First-principles data

compound; case; theory; mean atomic volume [A^3/atom]
1T-silicon ditelluride; +2% uniaxial strain parallel to [11-20]; HSE06+D3(BJ); 25.5